Hf5Pd (space group P2/m) by r2SCAN meta-GGA -> average DOS within approximately ±0.4 eV of the Fermi level 1.114 states/eV per atom